Relaxed structures from a DFT study of Si substituting for Al at the coincidence interface of RuAl(110) with O-terminated α-quartz SiO2(0001)

They can include metastable forms and reference structures, such as a clean host or a free molecule. Learned potentials proposed many of the starting structures, and made any amorphous part.

A periodic cell (Al65O72Ru66Si31), relaxed in r2SCAN with the first 38 atoms held:
234
Lattice="0 8.4365 0 -14.9137 0 0 -0.4803 -0.4658 24.4985" pbc="T T T"
Si -7.204 1.386 21.048
Si -12.244 1.448 21.085
Si -4.684 5.603 21.059
Si -9.737 5.685 21.062
Si -2.287 1.564 21.209
Si -14.626 5.866 21.15
O -5.94 1.934 21.897
O -3.353 5.96 21.913
O -13.342 0.714 22.037
O -10.944 1.733 22.004
O -10.786 4.905 22.041
O -5.75 5.009 22.131
O -13.321 6.007 22.081
O -8.534 6.11 22.073
O -8.107 0.61 22.187
O -1.005 1.626 22.215
O -3.445 1.168 22.319
O -0.766 5.387 22.341
Al -2.356 5.418 23.339
Al -5.171 1.172 23.378
Al -14.395 1.254 23.397
Ru -10.044 3.383 23.498
Ru -6.549 3.363 23.513
Al -11.093 0.989 23.643
Al -8.234 5.227 23.639
Al -11.251 5.661 23.627
Ru -9.485 7.542 23.556
Ru -12.856 7.611 23.581
Ru -3.693 7.573 23.608
Al -8.305 1.555 23.715
Ru -0.801 3.388 23.709
Al -14.129 5.356 23.68
Ru -6.838 7.683 23.672
Al -2.236 1.227 23.808
Ru -3.743 3.349 23.796
Al -5.337 5.646 23.759
Ru -0.823 7.485 23.801
Ru -12.723 3.238 23.884
Ru -6.244 1.722 1.102
Ru -12.249 1.821 1.052
Ru -3.243 5.914 1.112
Ru -9.247 5.962 1.139
Ru -0.346 6.014 1.145
Ru -9.265 1.732 1.182
Ru -0.246 1.706 1.197
Ru -3.339 1.766 1.184
Al -7.771 3.846 1.163
Al -4.846 3.872 1.246
Ru -12.22 5.931 1.179
Ru -6.304 5.969 1.178
Al -10.743 8.054 1.16
Al -4.761 8.059 1.198
Al -1.742 3.824 1.293
Al -13.819 3.9 1.325
Al -10.64 3.88 1.314
Al -13.652 8.066 1.258
Al -7.782 8.072 1.256
Al -1.865 8.11 1.275
Al -13.694 1.736 3.321
Al -10.764 1.747 3.307
Al -7.738 1.726 3.288
Al -1.794 1.734 3.299
Al -4.818 1.75 3.302
Ru -9.225 3.833 3.344
Ru -3.294 3.842 3.311
Ru -12.234 3.851 3.343
Ru -6.297 3.864 3.29
Al -10.728 5.949 3.315
Al -13.731 5.962 3.318
Al -7.792 5.973 3.307
Al -4.755 5.952 3.27
Al -1.805 5.963 3.314
Ru -12.213 8.06 3.31
Ru -9.267 8.075 3.306
Ru -6.263 8.059 3.317
Ru -3.31 8.074 3.31
Ru -0.297 8.066 3.3
Ru -0.308 3.847 3.375
Ru -6.269 1.745 5.425
Ru -3.3 1.746 5.396
Ru -0.291 1.744 5.425
Ru -9.257 1.757 5.446
Al -10.776 3.843 5.431
Al -7.722 3.852 5.428
Al -4.793 3.859 5.386
Al -1.829 3.851 5.437
Ru -6.26 5.97 5.397
Ru -3.287 5.97 5.411
Ru -0.317 5.955 5.435
Al -13.761 8.056 5.397
Al -10.71 8.066 5.407
Al -7.787 8.074 5.412
Al -4.774 8.077 5.424
Al -1.784 8.079 5.383
Ru -12.244 1.707 5.464
Al -13.685 3.852 5.463
Ru -9.258 5.938 5.451
Ru -12.231 5.971 5.467
Al -7.731 5.976 7.448
Al -10.777 1.731 7.532
Al -7.744 1.741 7.501
Al -4.753 1.752 7.54
Al -1.815 1.767 7.459
Ru -0.309 3.85 7.517
Ru -3.36 3.873 7.514
Al -13.766 5.922 7.521
Al -10.743 5.944 7.544
Al -4.771 5.996 7.484
Ru -12.275 8.051 7.545
Ru -6.302 8.098 7.533
Ru -3.221 8.082 7.489
Al -13.734 1.769 7.566
Ru -9.218 3.841 7.588
Ru -6.287 3.848 7.588
Al -1.805 5.968 7.566
Ru -9.315 8.074 7.648
Ru -0.276 8.074 7.582
Ru -12.16 3.829 7.708
Al -4.683 8.196 9.433
Al -1.856 3.972 9.455
Si -7.625 8.101 9.544
Ru -9.265 1.666 9.591
Al -13.935 3.831 9.636
Ru -9.144 6.038 9.568
Ru -6.267 6.031 9.598
Ru -6.259 1.718 9.714
Ru -0.402 1.721 9.672
Al -4.795 3.846 9.689
Ru -7.829 3.906 9.696
Ru -12.315 5.852 9.669
Ru -13.611 8.039 9.674
Al -1.802 8.014 9.675
Ru -11.021 8.072 9.734
Ru -3.15 1.8 9.755
Ru -10.39 3.883 9.85
Ru -3.399 6.021 9.769
Ru -0.294 5.967 9.789
Ru -12.277 1.789 9.852
Ru -9.151 7.935 11.4
Al -7.805 1.957 11.53
Ru -12.187 3.604 11.466
Al -10.759 6.007 11.572
Al -4.869 6.72 11.61
Al -4.67 1.573 11.704
Al -1.461 2.599 11.729
Al -1.959 5.666 11.728
Al -14.063 1.101 11.769
Al -7.592 5.918 11.78
Al -13.572 6.273 11.923
Al -10.485 1.794 11.951
O -4.656 -0.027 12.652
O -2.252 3.987 12.656
O -14.454 8.016 12.795
O -8.941 2.417 12.899
O -13.5 4.64 12.86
O -7.613 4.557 12.857
O -11.919 6.655 12.908
O -6.276 6.688 12.88
O -14.899 2.381 12.96
O -10.37 0.356 13.052
O -4.539 2.673 13.055
O -1.79 6.647 13.146
Si -3.468 3.616 13.745
Si -0.803 7.678 13.833
Si -5.716 7.907 13.809
Si -14.049 3.491 13.867
Si -8.424 3.645 13.851
Si -11.208 7.727 13.924
O -6.809 0.547 14.303
O -1.661 0.534 14.337
O -4.175 4.956 14.312
O -9.662 4.413 14.563
O -12.329 0.112 14.747
O -12.912 2.687 14.725
O -14.971 4.322 14.903
O -2.726 2.871 14.973
O -7.47 3.004 14.997
O -10.221 6.956 14.956
O -15.023 7.01 15.136
O -4.97 7.309 15.106
Si -12.332 1.464 15.632
Si -2.105 1.511 15.557
Si -7.084 1.553 15.575
Si -4.475 5.854 15.627
Si -9.673 5.611 15.662
Si -14.651 5.614 15.83
O -10.825 1.752 16.155
O -13.084 5.668 16.213
O -8.168 5.829 16.216
O -5.723 1.678 16.422
O -0.79 1.887 16.401
O -3.096 6.039 16.437
O -8.302 1.002 16.485
O -3.196 0.86 16.559
O -5.622 5.218 16.58
O -13.255 1.185 16.924
O -10.619 5.181 16.897
Si -9.703 1.306 17.248
O -0.6 5.439 17.172
Si -7.055 5.409 17.324
Si -4.552 1.139 17.394
Si -12.105 5.425 17.474
Si -14.718 1.379 17.562
Si -2.136 5.547 17.632
O -10.124 -0.055 18.023
O -4.981 -0.248 18.082
O -7.462 4.042 18.092
O -2.591 4.089 18.125
O -0.362 -0.005 18.177
O -9.553 2.51 18.315
O -12.603 4.118 18.279
O -6.984 6.582 18.434
O -12.111 6.705 18.459
O -4.333 2.223 18.578
O -14.651 2.488 18.731
O -2.187 6.613 18.845
Si -8.565 3.481 19.151
Si -6.022 7.633 19.186
Si -11.103 7.763 19.16
Si -3.536 3.442 19.251
Si -13.637 3.559 19.386
Si -1.223 7.788 19.378
O -6.888 0.398 19.81
O -11.965 0.533 19.788
O -4.529 4.557 19.833
O -9.346 4.719 19.821
O -14.523 4.757 19.999
O -2.17 0.453 20.065
O -7.915 2.66 20.366
O -10.302 7.032 20.354
O -5.215 6.972 20.401
O -2.614 2.96 20.497
O -15.12 7.244 20.502
O -12.825 2.869 20.584

A slab (Al65O72Ru66Si31, net moment 1.9 μB), relaxed in r2SCAN with the first 38 atoms held:
234
Lattice="0 8.4365 0 -14.9137 0 0 0 0 36.77" pbc="T T F"
Si -7.204 1.386 15.148
Si -12.244 1.448 15.185
Si -4.684 5.603 15.159
Si -9.737 5.685 15.162
Si -14.626 5.866 15.25
Si -2.287 1.564 15.309
O -5.94 1.934 15.997
O -3.353 5.96 16.013
O -13.342 0.714 16.137
O -10.944 1.733 16.104
O -10.786 4.905 16.141
O -5.75 5.009 16.231
O -13.321 6.007 16.181
O -8.534 6.11 16.173
O -8.107 0.61 16.287
O -1.005 1.626 16.315
O -3.445 1.168 16.419
O -0.766 5.387 16.441
Al -2.356 5.418 17.439
Al -5.171 1.172 17.478
Al -14.395 1.254 17.497
Ru -10.044 3.383 17.598
Ru -6.549 3.363 17.613
Al -11.093 0.989 17.743
Al -8.234 5.227 17.739
Al -11.251 5.661 17.727
Ru -9.485 7.542 17.656
Ru -12.856 7.611 17.681
Ru -3.693 7.573 17.708
Al -8.305 1.555 17.815
Ru -0.801 3.388 17.809
Al -14.129 5.356 17.78
Ru -6.838 7.683 17.772
Al -2.236 1.227 17.909
Ru -3.743 3.349 17.896
Al -5.337 5.646 17.859
Ru -0.823 7.485 17.901
Ru -12.723 3.238 17.984
O -13.851 2.838 6.516
O -3.94 2.79 6.52
O -1.363 6.989 6.504
O -8.907 2.719 6.586
O -11.407 6.956 6.597
O -6.419 6.984 6.591
O -14.807 1.983 7.497
O -4.862 2.014 7.595
O -12.311 6.102 7.624
O -2.321 6.218 7.551
O -9.785 1.904 7.669
O -7.322 6.194 7.673
Si -13.894 3.189 8.094
Si -8.885 3.176 8.137
Si -3.903 3.24 8.072
Si -6.386 7.44 8.142
Si -1.37 7.437 8.057
Si -11.425 7.354 8.165
O -2.024 0.366 8.549
O -9.602 4.503 8.648
O -4.53 4.609 8.582
O -12.162 0.229 8.694
O -7.046 0.357 8.651
O -14.596 4.505 8.655
O -2.671 2.876 9.045
O -12.68 2.799 9.082
O -7.62 2.885 9.101
O -10.179 7.028 9.141
O -5.139 7.108 9.112
O -0.158 7.074 9.057
Si -2.125 1.498 9.686
Si -14.579 5.693 9.739
Si -4.608 5.717 9.746
Si -12.166 1.428 9.768
Si -7.102 1.506 9.776
Si -9.632 5.644 9.783
O -10.678 1.659 10.346
O -13.098 5.897 10.348
O -0.686 1.807 10.356
O -8.163 5.87 10.413
O -3.164 5.987 10.425
O -5.652 1.75 10.451
O -3.145 0.977 10.83
O -8.156 1.051 10.916
O -5.642 5.191 10.874
O -13.168 1.053 10.992
O -10.643 5.183 10.966
O -0.664 5.326 10.96
Si -4.581 1.187 11.531
Si -9.639 1.252 11.515
Si -7.1 5.387 11.538
Si -14.644 1.339 11.579
Si -12.116 5.462 11.561
Si -2.138 5.508 11.582
O -5.073 8.215 12.143
O -0.334 0.001 12.245
O -7.546 3.987 12.212
O -2.605 4.081 12.177
O -10.071 8.3 12.213
O -12.646 4.136 12.306
O -9.653 2.457 12.59
O -12.093 6.668 12.631
O -4.419 2.253 12.74
O -14.619 2.487 12.719
O -7.03 6.535 12.671
O -2.111 6.603 12.78
Si -8.616 3.459 13.312
Si -3.534 3.455 13.337
Si -6.039 7.633 13.307
Si -11.106 7.739 13.32
Si -13.642 3.555 13.438
Si -1.216 7.783 13.425
O -6.902 0.408 13.913
O -11.974 0.524 13.895
O -4.505 4.581 13.928
O -9.375 4.741 13.912
O -14.522 4.74 14.098
O -2.16 0.431 14.164
O -7.92 2.687 14.529
O -5.181 6.995 14.503
O -10.321 7.053 14.541
O -12.827 2.853 14.633
O -2.597 2.951 14.567
O -0.221 7.22 14.566
Ru -12.732 1.353 19.648
Ru -6.72 1.247 19.701
Ru -3.725 5.442 19.714
Ru -9.724 5.491 19.737
Ru -0.831 5.542 19.742
Ru -0.733 1.231 19.794
Ru -9.74 1.258 19.776
Ru -3.824 1.29 19.783
Al -8.245 3.375 19.76
Al -5.326 3.4 19.849
Ru -12.699 5.439 19.759
Ru -6.782 5.497 19.777
Al -11.221 7.582 19.754
Al -5.24 7.583 19.804
Al -2.23 3.35 19.894
Al -14.32 3.421 19.93
Al -11.103 3.401 19.912
Al -14.136 7.592 19.855
Al -8.26 7.597 19.859
Al -2.348 7.636 19.882
Al -8.213 1.247 21.874
Al -14.183 1.265 21.911
Al -11.239 1.276 21.89
Al -5.292 1.275 21.911
Al -2.285 1.255 21.896
Ru -12.71 3.379 21.923
Ru -9.695 3.364 21.942
Ru -6.78 3.381 21.895
Ru -3.778 3.368 21.92
Al -14.216 5.488 21.89
Al -11.205 5.476 21.898
Al -8.257 5.502 21.902
Al -5.248 5.474 21.874
Al -2.293 5.492 21.916
Ru -12.692 7.59 21.895
Ru -9.747 7.601 21.911
Ru -6.741 7.586 21.925
Ru -3.794 7.594 21.925
Ru -0.779 7.592 21.912
Ru -0.8 3.372 21.973
Ru -12.719 1.242 24.024
Ru -9.723 1.277 24.014
Ru -6.758 1.263 24.025
Ru -3.777 1.265 24.013
Ru -0.784 1.266 24.011
Al -14.164 3.372 24.036
Al -11.239 3.373 24.022
Al -8.213 3.376 24.043
Al -5.291 3.37 24.004
Al -2.301 3.374 24.04
Ru -12.723 5.502 24.016
Ru -9.727 5.468 24.027
Ru -6.744 5.485 24.012
Ru -3.786 5.483 24.017
Ru -0.781 5.48 24.012
Al -14.22 7.591 24.022
Al -11.213 7.591 24.025
Al -8.262 7.589 24.037
Al -2.27 7.589 24.021
Al -5.26 7.595 24.051
Al -11.224 1.266 26.036
Al -11.235 5.481 26.036
Al -8.231 1.234 26.095
Al -2.272 1.237 26.078
Al -14.232 1.288 26.097
Al -5.258 1.262 26.125
Ru -3.8 3.374 26.132
Ru -0.781 3.374 26.139
Al -14.227 5.458 26.097
Al -8.221 5.513 26.09
Al -5.262 5.486 26.128
Al -2.273 5.509 26.079
Ru -3.736 7.591 26.147
Ru -12.634 3.371 26.244
Ru -9.683 3.376 26.235
Ru -6.809 3.373 26.2
Ru -12.778 7.593 26.244
Ru -9.828 7.59 26.245
Ru -6.751 7.593 26.155
Ru -0.733 7.591 26.202
Si -2.293 3.373 27.941
Ru -9.784 1.192 28.138
Ru -12.679 1.331 28.137
Ru -12.682 5.415 28.138
Ru -9.783 5.555 28.134
Al -14.294 3.372 28.239
Al -5.293 3.374 28.191
Al -8.149 7.593 28.235
Al -5.209 7.593 28.16
Ru -6.749 1.278 28.272
Ru -3.706 1.321 28.3
Ru -0.83 1.295 28.269
Ru -3.706 5.424 28.302
Ru -6.75 5.471 28.273
Ru -0.828 5.45 28.269
Al -2.24 7.591 28.253
Ru -8.394 3.373 28.442
Ru -14.106 7.592 28.45
Ru -10.969 3.376 28.479
Ru -11.504 7.59 28.484
Al -14.14 1.195 30.14
Al -5.225 1.253 30.125
Al -14.14 5.548 30.141
Al -5.227 5.495 30.125
Al -8.351 1.367 30.161
Al -2.228 2.03 30.213
Ru -12.751 3.372 30.219
Al -2.226 4.714 30.212
Al -8.353 5.377 30.159
Ru -9.696 7.591 30.207
Al -11.235 1.26 30.268
Al -11.234 5.484 30.269

A slab (Al65O72Ru66Si31, net moment 2 μB), relaxed in r2SCAN with the first 38 atoms held:
234
Lattice="0 8.4365 0 -14.9137 0 0 0 0 36.77" pbc="T T F"
Si -7.204 1.386 15.148
Si -12.244 1.448 15.185
Si -4.684 5.603 15.159
Si -9.737 5.685 15.162
Si -14.626 5.866 15.25
Si -2.287 1.564 15.309
O -5.94 1.934 15.997
O -3.353 5.96 16.013
O -13.342 0.714 16.137
O -10.944 1.733 16.104
O -10.786 4.905 16.141
O -5.75 5.009 16.231
O -13.321 6.007 16.181
O -8.534 6.11 16.173
O -8.107 0.61 16.287
O -1.005 1.626 16.315
O -3.445 1.168 16.419
O -0.766 5.387 16.441
Al -2.356 5.418 17.439
Al -5.171 1.172 17.478
Al -14.395 1.254 17.497
Ru -10.044 3.383 17.598
Ru -6.549 3.363 17.613
Al -11.093 0.989 17.743
Al -8.234 5.227 17.739
Al -11.251 5.661 17.727
Ru -9.485 7.542 17.656
Ru -12.856 7.611 17.681
Ru -3.693 7.573 17.708
Al -8.305 1.555 17.815
Ru -0.801 3.388 17.809
Al -14.129 5.356 17.78
Ru -6.838 7.683 17.772
Al -2.236 1.227 17.909
Ru -3.743 3.349 17.896
Al -5.337 5.646 17.859
Ru -0.823 7.485 17.901
Ru -12.723 3.238 17.984
O -13.852 2.837 6.516
O -3.94 2.79 6.52
O -1.363 6.989 6.504
O -8.907 2.72 6.586
O -11.407 6.956 6.597
O -6.42 6.984 6.592
O -14.807 1.983 7.497
O -4.862 2.014 7.595
O -12.311 6.102 7.624
O -2.321 6.218 7.551
O -9.785 1.904 7.669
O -7.322 6.194 7.673
Si -13.894 3.189 8.094
Si -8.885 3.176 8.137
Si -3.903 3.24 8.072
Si -6.386 7.44 8.142
Si -1.37 7.437 8.057
Si -11.425 7.354 8.165
O -2.024 0.366 8.549
O -9.603 4.503 8.648
O -4.53 4.609 8.582
O -12.162 0.229 8.694
O -7.047 0.357 8.651
O -14.597 4.505 8.655
O -2.671 2.876 9.045
O -12.681 2.799 9.082
O -7.62 2.885 9.101
O -10.179 7.028 9.141
O -5.139 7.108 9.112
O -0.158 7.074 9.057
Si -2.125 1.498 9.686
Si -14.579 5.693 9.739
Si -4.608 5.717 9.746
Si -12.166 1.428 9.768
Si -7.103 1.506 9.776
Si -9.632 5.644 9.783
O -10.678 1.659 10.346
O -13.098 5.897 10.348
O -0.686 1.807 10.356
O -8.163 5.87 10.413
O -3.164 5.987 10.425
O -5.652 1.75 10.45
O -3.145 0.978 10.83
O -8.156 1.051 10.916
O -5.642 5.191 10.874
O -13.168 1.053 10.992
O -10.643 5.183 10.966
O -0.664 5.326 10.96
Si -4.581 1.187 11.531
Si -9.639 1.252 11.515
Si -7.1 5.387 11.538
Si -14.644 1.339 11.579
Si -12.116 5.462 11.561
Si -2.138 5.508 11.582
O -5.074 8.215 12.143
O -0.334 0.001 12.245
O -7.546 3.987 12.212
O -2.606 4.081 12.176
O -10.071 8.3 12.213
O -12.646 4.136 12.306
O -9.653 2.457 12.59
O -12.093 6.668 12.631
O -4.419 2.253 12.74
O -14.619 2.487 12.719
O -7.03 6.535 12.671
O -2.111 6.603 12.781
Si -8.616 3.459 13.312
Si -3.534 3.455 13.337
Si -6.039 7.633 13.307
Si -11.106 7.739 13.32
Si -13.642 3.555 13.438
Si -1.216 7.783 13.425
O -6.902 0.408 13.913
O -11.974 0.524 13.894
O -4.505 4.581 13.928
O -9.375 4.741 13.912
O -14.522 4.74 14.098
O -2.161 0.431 14.164
O -7.92 2.687 14.529
O -5.181 6.995 14.503
O -10.321 7.053 14.541
O -12.827 2.853 14.633
O -2.596 2.951 14.567
O -0.221 7.22 14.566
Ru -12.734 1.354 19.648
Ru -6.718 1.249 19.7
Ru -3.724 5.443 19.715
Ru -9.724 5.492 19.736
Ru -0.832 5.542 19.745
Ru -0.734 1.233 19.797
Ru -9.741 1.259 19.775
Ru -3.821 1.292 19.785
Al -8.244 3.376 19.759
Al -5.324 3.401 19.849
Ru -12.701 5.44 19.759
Ru -6.781 5.498 19.776
Al -11.223 7.583 19.752
Al -5.238 7.584 19.803
Al -14.321 3.422 19.933
Al -11.104 3.402 19.913
Al -2.229 3.352 19.896
Al -14.139 7.593 19.853
Al -8.259 7.599 19.856
Al -2.346 7.637 19.881
Al -8.211 1.248 21.872
Al -14.187 1.267 21.917
Al -11.244 1.277 21.886
Al -5.287 1.276 21.911
Al -2.284 1.257 21.902
Ru -12.713 3.38 21.927
Ru -9.695 3.365 21.941
Ru -6.778 3.383 21.895
Ru -3.776 3.369 21.922
Al -14.219 5.489 21.896
Al -11.209 5.478 21.894
Al -8.255 5.504 21.9
Al -5.243 5.476 21.874
Al -2.292 5.493 21.921
Ru -12.697 7.592 21.892
Ru -9.747 7.602 21.902
Ru -6.737 7.588 21.919
Ru -3.789 7.596 21.925
Ru -0.78 7.593 21.914
Ru -0.8 3.374 21.978
Ru -12.721 1.244 24.028
Ru -9.729 1.278 24.003
Ru -6.75 1.266 24.021
Ru -3.774 1.264 24.021
Ru -0.789 1.265 24.021
Al -14.166 3.373 24.043
Al -11.243 3.374 24.026
Al -8.212 3.377 24.041
Al -5.285 3.372 24.007
Al -2.3 3.375 24.05
Ru -12.725 5.503 24.02
Ru -9.732 5.47 24.017
Ru -6.737 5.484 24.009
Ru -3.783 5.487 24.025
Ru -0.786 5.484 24.022
Al -14.225 7.592 24.024
Al -11.221 7.592 24.005
Al -8.256 7.591 24.017
Al -5.255 7.596 24.04
Al -2.267 7.591 24.029
Al -11.219 1.266 26.036
Al -11.23 5.483 26.037
Al -14.23 1.284 26.108
Al -8.232 1.254 26.056
Al -5.265 1.258 26.141
Al -2.278 1.257 26.117
Ru -3.829 3.375 26.113
Ru -0.754 3.376 26.123
Al -14.225 5.464 26.108
Al -8.221 5.495 26.053
Al -5.269 5.492 26.144
Al -2.279 5.492 26.118
Ru -3.74 7.592 26.14
Ru -9.684 3.377 26.229
Ru -6.806 3.374 26.21
Ru -12.767 7.594 26.242
Ru -9.805 7.591 26.214
Ru -6.769 7.594 26.156
Ru -0.731 7.592 26.216
Ru -12.633 3.372 26.26
Al -2.3 3.374 27.996
Ru -9.749 1.191 28.113
Ru -12.667 1.342 28.142
Ru -12.669 5.407 28.145
Ru -9.748 5.558 28.11
Si -8.218 7.595 28.056
Al -5.299 3.375 28.191
Al -5.196 7.594 28.165
Ru -6.814 1.198 28.269
Ru -0.808 1.25 28.296
Ru -3.751 1.277 28.345
Al -14.319 3.374 28.268
Ru -3.752 5.471 28.346
Ru -0.807 5.498 28.297
Ru -6.815 5.553 28.27
Al -2.26 7.592 28.264
Ru -8.366 3.374 28.432
Ru -11.459 7.591 28.449
Ru -10.943 3.377 28.495
Ru -14.06 7.593 28.454
Al -5.304 1.266 30.138
Al -5.306 5.48 30.139
Ru -9.491 7.591 30.088
Al -14.113 1.228 30.156
Al -11.186 1.175 30.236
Al -8.377 1.525 30.199
Al -2.219 1.976 30.229
Ru -12.686 3.372 30.223
Al -2.219 4.771 30.228
Al -8.379 5.221 30.199
Al -14.113 5.515 30.158
Al -11.185 5.57 30.237

A slab (Al65O72Ru66Si31, net moment 2.1 μB), relaxed in r2SCAN with the first 38 atoms held:
234
Lattice="0 8.4365 0 -14.9137 0 0 0 0 36.77" pbc="T T F"
Si -7.204 1.386 15.148
Si -12.244 1.448 15.185
Si -4.684 5.603 15.159
Si -9.737 5.685 15.162
Si -14.626 5.866 15.25
Si -2.287 1.564 15.309
O -5.94 1.934 15.997
O -3.353 5.96 16.013
O -13.342 0.714 16.137
O -10.944 1.733 16.104
O -10.786 4.905 16.141
O -5.75 5.009 16.231
O -13.321 6.007 16.181
O -8.534 6.11 16.173
O -8.107 0.61 16.287
O -1.005 1.626 16.315
O -3.445 1.168 16.419
O -0.766 5.387 16.441
Al -2.356 5.418 17.439
Al -5.171 1.172 17.478
Al -14.395 1.254 17.497
Ru -10.044 3.383 17.598
Ru -6.549 3.363 17.613
Al -11.093 0.989 17.743
Al -8.234 5.227 17.739
Al -11.251 5.661 17.727
Ru -9.485 7.542 17.656
Ru -12.856 7.611 17.681
Ru -3.693 7.573 17.708
Al -8.305 1.555 17.815
Ru -0.801 3.388 17.809
Al -14.129 5.356 17.78
Ru -6.838 7.683 17.772
Al -2.236 1.227 17.909
Ru -3.743 3.349 17.896
Al -5.337 5.646 17.859
Ru -0.823 7.485 17.901
Ru -12.723 3.238 17.984
O -13.851 2.839 6.516
O -3.94 2.79 6.52
O -1.363 6.989 6.504
O -8.907 2.719 6.586
O -11.407 6.955 6.597
O -6.419 6.984 6.591
O -14.807 1.983 7.496
O -4.861 2.014 7.595
O -12.311 6.102 7.625
O -2.321 6.218 7.551
O -9.785 1.904 7.669
O -7.321 6.194 7.673
Si -13.894 3.189 8.094
Si -8.885 3.176 8.137
Si -3.903 3.24 8.072
Si -6.386 7.44 8.142
Si -1.37 7.438 8.057
Si -11.424 7.354 8.165
O -2.023 0.367 8.548
O -9.602 4.503 8.648
O -4.53 4.609 8.582
O -12.162 0.229 8.693
O -7.046 0.357 8.65
O -14.596 4.506 8.655
O -2.671 2.877 9.045
O -12.681 2.799 9.082
O -7.62 2.885 9.101
O -10.179 7.028 9.141
O -5.139 7.108 9.112
O -0.158 7.074 9.058
Si -2.125 1.498 9.686
Si -14.579 5.693 9.74
Si -4.608 5.717 9.746
Si -12.166 1.428 9.768
Si -7.102 1.506 9.776
Si -9.632 5.644 9.783
O -10.678 1.659 10.346
O -13.098 5.897 10.348
O -0.686 1.807 10.356
O -8.163 5.869 10.413
O -3.164 5.987 10.425
O -5.651 1.75 10.451
O -3.145 0.977 10.83
O -8.156 1.051 10.916
O -5.642 5.191 10.874
O -13.168 1.053 10.992
O -10.643 5.182 10.965
O -0.664 5.326 10.96
Si -4.581 1.187 11.531
Si -9.639 1.252 11.515
Si -7.1 5.387 11.538
Si -14.644 1.339 11.579
Si -12.116 5.462 11.56
Si -2.138 5.508 11.582
O -5.073 8.215 12.143
O -0.334 0.001 12.245
O -7.545 3.987 12.212
O -2.605 4.081 12.176
O -10.071 8.3 12.214
O -12.646 4.136 12.306
O -9.652 2.458 12.59
O -12.093 6.668 12.631
O -4.418 2.253 12.74
O -14.619 2.487 12.719
O -7.029 6.535 12.671
O -2.111 6.603 12.78
Si -8.616 3.459 13.312
Si -3.533 3.455 13.337
Si -6.039 7.633 13.307
Si -11.106 7.739 13.321
Si -13.642 3.555 13.438
Si -1.216 7.783 13.425
O -6.902 0.408 13.913
O -11.974 0.524 13.894
O -4.505 4.581 13.928
O -9.375 4.741 13.912
O -14.522 4.74 14.098
O -2.16 0.431 14.164
O -7.92 2.687 14.529
O -5.181 6.995 14.503
O -10.321 7.054 14.542
O -12.827 2.853 14.633
O -2.596 2.951 14.567
O -0.221 7.22 14.566
Ru -12.732 1.353 19.646
Ru -6.719 1.248 19.703
Ru -3.727 5.443 19.716
Ru -9.723 5.492 19.737
Ru -0.832 5.544 19.741
Ru -0.734 1.231 19.794
Ru -9.739 1.258 19.776
Ru -3.824 1.291 19.785
Al -8.244 3.375 19.759
Al -5.326 3.401 19.849
Ru -12.699 5.44 19.758
Ru -6.781 5.498 19.778
Al -11.22 7.582 19.753
Al -5.241 7.584 19.805
Al -14.321 3.422 19.928
Al -11.102 3.402 19.911
Al -2.232 3.351 19.893
Al -14.136 7.593 19.855
Al -8.259 7.598 19.86
Al -2.35 7.637 19.883
Al -8.212 1.247 21.875
Al -14.185 1.265 21.912
Al -11.237 1.278 21.886
Al -5.29 1.275 21.917
Al -2.287 1.256 21.896
Ru -12.712 3.379 21.918
Ru -9.69 3.365 21.939
Ru -6.779 3.382 21.898
Ru -3.781 3.368 21.92
Al -14.219 5.49 21.891
Al -11.202 5.476 21.894
Al -8.255 5.504 21.903
Al -5.247 5.475 21.88
Al -2.296 5.492 21.915
Ru -12.691 7.591 21.894
Ru -9.747 7.602 21.912
Ru -6.738 7.587 21.929
Ru -3.795 7.595 21.929
Ru -0.781 7.592 21.911
Ru -0.801 3.374 21.968
Ru -12.714 1.245 24.015
Ru -9.721 1.279 24.015
Ru -6.757 1.262 24.03
Ru -3.773 1.264 24.021
Ru -0.794 1.262 24.011
Al -14.173 3.373 24.025
Al -11.232 3.373 24.006
Al -8.208 3.377 24.047
Al -5.295 3.371 24.008
Al -2.302 3.374 24.032
Ru -12.718 5.5 24.007
Ru -9.725 5.468 24.028
Ru -6.744 5.488 24.018
Ru -3.782 5.486 24.024
Ru -0.791 5.486 24.012
Al -14.219 7.592 24.018
Al -11.211 7.592 24.028
Al -8.262 7.59 24.039
Al -2.274 7.59 24.027
Al -5.257 7.596 24.061
Al -11.224 1.266 26.033
Al -11.235 5.483 26.033
Al -8.234 1.237 26.097
Al -14.234 1.268 26.065
Al -5.254 1.255 26.134
Al -2.266 1.256 26.12
Ru -3.822 3.375 26.097
Ru -0.747 3.375 26.126
Al -14.23 5.481 26.065
Al -8.224 5.513 26.093
Al -5.258 5.494 26.137
Al -2.266 5.493 26.121
Ru -12.65 3.373 26.222
Ru -9.69 3.377 26.237
Ru -6.814 3.374 26.22
Ru -12.775 7.594 26.239
Ru -6.759 7.594 26.163
Ru -3.726 7.592 26.156
Ru -0.74 7.592 26.206
Ru -9.823 7.591 26.252
Al -2.336 3.374 27.995
Ru -9.79 1.187 28.141
Ru -12.705 1.337 28.109
Si -14.247 3.373 28.067
Ru -12.707 5.411 28.11
Ru -9.789 5.561 28.138
Al -5.239 3.375 28.196
Al -5.229 7.593 28.164
Ru -6.759 1.291 28.268
Ru -3.716 1.253 28.339
Ru -0.751 1.35 28.3
Ru -0.749 5.397 28.301
Ru -6.76 5.458 28.269
Ru -3.716 5.494 28.34
Al -8.152 7.593 28.26
Al -2.181 7.592 28.267
Ru -11 3.376 28.448
Ru -8.42 3.374 28.448
Ru -14.109 7.592 28.447
Ru -11.518 7.591 28.503
Al -5.269 1.244 30.136
Ru -12.945 3.374 30.092
Al -5.269 5.499 30.136
Al -14.084 1.034 30.187
Al -11.268 1.349 30.236
Al -8.354 1.335 30.164
Al -2.219 1.971 30.234
Al -2.219 4.775 30.234
Al -11.267 5.4 30.237
Al -8.356 5.414 30.163
Al -14.083 5.715 30.189
Ru -9.753 7.593 30.215
